Computed values

Al$_{3}$As$_{3}$Ga$_{2}$Sb$_{2}$ [Cm, monoclinic], (010) surface plane, slab thickness = 6.3 Å by DFT-PBE -> ionization potential 5.04 eV
GeO$_{4}$Ti [P-42$_{1}$m, tetragonal], (100) surface plane, slab thickness = 4.6 Å by DFT-PBE -> conduction band minimum below the vacuum level 5.19 eV